First-principles data

r2SCAN+DMFT at 600 K, paramagnetic, with an assumed rate for phonons run on VO in R-3, double counting: following, bands: r2scan, kelvin: 600 finished: DMFT resistivity at 600 K = 267 micro-ohm cm, Seebeck coefficient S at T = 600 K from dynamical mean-field theory = -4 uV/K